Crystal & Space group & System & Functional & Remark & Result \\
\hline
AlTa8 & I4/mmm, No. 139 & - & DFT (PBEsol) & - & density of states within about 0.2 eV of the Fermi energy 1.050 states/eV per atom; elastic modulus C11 199.5 GPa; elastic modulus C12 214.0 GPa; elastic modulus C13 166.3 GPa; elastic modulus C33 244.8 GPa; elastic modulus C44 81.28 GPa \\
LiNaO4Te & I-4, No. 82 & - & hybrid DFT (HSE06) & - & calculated smallest direct gap 5.036 eV \\
AgAu2Cu2 & C2/c, No. 15 & +0.75% (001) biaxial strain & DFT (PBEsol) & - & density of states within about 0.2 eV of the Fermi energy 0.278 states/eV per atom; energy relative to the unstrained structure 1.056 meV per atom; average in-plane stress (σxx + σyy)/2 (tensile > 0) 1.460 GPa \\
Co3IrNb4 & I4/mmm, No. 139 & -4.5% strain along the [110] axis, no transverse cell relaxation & hybrid DFT (HSE06) & without LO-TO splitting & top zone-centre optical mode 303 1/cm \\
BiRuTa & F-43m, No. 216 & with the lattice vectors of TaRuSb & DFT-LDA & - & calculated smallest direct gap 1.415 eV \\
Ca2LiNSr & P4/mmm, No. 123 & with the lattice vectors of SrCa2AgN & DFT (PBEsol) & - & calculated bandgap energy 0.00 eV \\
Al2FeSi & P63/mmc, No. 194 & - & hybrid DFT (HSE06) & - & lowest optical-branch frequency at the BZ center (negative for an imaginary mode) 154.5 1/cm \\
CuO8PtRu2 & Immm, No. 71 & - & hybrid DFT (HSE06) & - & lowest optical-branch frequency at the BZ center (negative for an imaginary mode) -173.8 1/cm \\
AuZn4Zr & P6/mmm, No. 191 & - & hybrid DFT (HSE06) & without LO-TO splitting & top zone-centre optical mode 216 1/cm \\
GeInRu3Si & I4/mmm, No. 139 & - & DFT (r2SCAN) & - & calculated bandgap energy 0.00 eV \\
LiF & Fm-3m & -1.6% biaxial strain in the (110) plane & DFT (r2SCAN) & - & energy relative to the unstrained structure 3.163 meV per atom; average in-plane stress (σxx + σyy)/2 (tensile > 0) -3.137 GPa \\
C4Si3Zr & P-4m2, No. 115 & - & DFT (r2SCAN) & doubtful & ε(0) 14.3 \\